Calculated properties

α-cristobalite SiO2(101) surface with 4.9 single silanol groups per nm², band of the C-H stretch of CH3 bonded to C (mixed with the antisymmetric C-H stretch of CH2 bonded to C and Zn; one mode per cell) at the reacting site after the step Hf-O-H* + ZnEt2 → Hf-O-ZnEt* + C2H6 (earlier: HfCl4 binds at O-H and loses Cl as HCl, then H2O replaces the grafted group's Cl with OH, releasing HCl (three times)), 1.6 nm² cell by GGA-PBEsol (remark: such values missed their lab check in r2SCAN+rVV10; another conformer than in r2SCAN+rVV10; the product may have lower forms) → harmonic wavenumber 3002 cm-1
pristine Mo(110) slab, gain peak (mostly the scissor of CH2 bonded to two Mo and N) in the infrared difference spectrum (after less before, reacting groups only, field normal to the surface, 20 cm-1 line width) of the step NMe2* → MeN=CH2* + H* (earlier: NMe2 is adsorbed alone), 1.1 nm² cell by r2SCAN+rVV10 (remark: such values missed their lab check in r2SCAN+rVV10; the product may have lower forms) → harmonic wavenumber 1436 cm-1
pristine Ru(0001) slab, band of the antisymmetric deformation of CH3 bonded to N (mixed with the umbrella of CH3 bonded to N; the higher in wavenumber of 2 such; 16 modes per cell) at the reacting site after the step Ta(NMe2)5 → Ta(NMe2)4* + NMe2*, 1.0 nm² cell by GGA-PBEsol (remark: such values missed their lab check in r2SCAN+rVV10; another conformer than in r2SCAN+rVV10; the product may have lower forms) → harmonic wavenumber (intensity-weighted mean) 1421 cm-1
Si0.5Ge0.5(100), with OH on each dimer's Si and H on its Ge, on alternate sides of the row, band of the Si-O stretch of OH bonded to Si (mixed with the bend of OH bonded to Si; motion of the slab's own bonds; the lower in wavenumber of 2 such; 3 modes per cell) at the reacting site before the step O-H* + HfCl4 → O-HfCl3* + HCl, 1.2 nm² cell by rev-vdW-DF2 (remark: one random arrangement of the alloy) → harmonic wavenumber (intensity-weighted mean) 776 cm-1
hydroxylated monoclinic HfO2(-111), with 2.3 terminal OH and 2.3 bridging OH per nm², band of the antisymmetric Hf-O stretch of O bonded to three Hf and W (mixed with the Hf-F stretch of F bonded to Hf and W; one mode per cell) at the reacting site after the step O-H* + WF6 → O-WF5* + HF, 1.3 nm² cell by GGA-PBEsol (remark: such values missed their lab check in r2SCAN+rVV10; other bonds also changed, which the equation doesn't show; the product may have lower forms) → harmonic wavenumber 554 cm-1
(0001)-oriented β-Si3N4 with 6.0 NH2 and 6.0 NH surface species per nm², band of the antisymmetric N-H stretch of weakly hydrogen-bonded NH2 bonded to Si (2 modes per cell) at the reacting site after the step N-H* + HfBr4 → N-HfBr3* + HBr, 1.5 nm² cell by r2SCAN+rVV10 (remark: such values missed their lab check in r2SCAN+rVV10; the product may have lower forms) → harmonic wavenumber (intensity-weighted mean) 3574 cm-1, harmonic wavenumber with D in place of H 2631 cm-1
theta-Al2O3 [C2/m, No. 12], defect pair of a N dopant on an O site and a N dopant on an O site (NO–NO), charge +2, at a 3-fold site of O, Ci symmetry, local vibrational mode: the only one, mainly a stretch of N-N by PBEsol at r2SCAN's lattice (remark: its lab check passed, but had no case like this) → harmonic wavenumber 1489 cm-1
ZnO, defect pair of a Li interstitial defect and an Ag dopant on a Zn site (Li_i–Ag_Zn), charge +1, Cs symmetry, local vibrational mode: the 3rd highest of 5, in a phonon gap by PBEsol at r2SCAN's lattice (remark: its lab check passed, but had no case like this) → harmonic wavenumber 350 cm-1
bare Rh(111), band of the symmetric Mo-Cl stretch of Cl bonded to Mo and Rh (mixed with the Rh-Cl stretch of Cl bonded to Mo and Rh; one mode per cell) at the reacting site after the step MoCl5 → MoCl4* + Cl*, 1.0 nm² cell by GGA-PBEsol (remark: such values missed their lab check in r2SCAN+rVV10; the product may have lower forms) → harmonic wavenumber 321 cm-1
H-terminated Si(100)-(2×1) (one H per dimer atom), band of the N-C stretch of CH2 bonded to C and N (mixed with the C-C stretch of CH3 bonded to C; the lower in wavenumber of 2 such; one mode per cell) at the reacting site after the step Si-H* + Hf(NEtMe)4 → Si-Hf(NEtMe)3* + HNEtMe, 1.2 nm² cell by GGA-PBEsol (remark: the product may have lower forms) → harmonic wavenumber 862 cm-1